Simulation summary

Calculations on Y5Sn11 [Immm] with DFT (r2SCAN) yield a CIELAB lightness L* of 82, a colour parameter a* of 2, a CIELAB b* of 1 and a colour coordinate C* (CIELAB) of 3.